bare Al(111) surface, O atom (in CH2O; bonded to C, and to 2 Al of the surface) of the adsorbed product of the step OMe* → H2C=O* + H* (earlier: OMe is adsorbed alone), coverage 0.91 × 10¹⁴ cm⁻²
functional: RPBE ΔSCF on r²SCAN+rVV10 geometries
remark: its lab check passed, but had no case like this; the product may have lower forms
O 1s binding energy (referenced to the Fermi level, calibrated to one measured line): 531.85 eV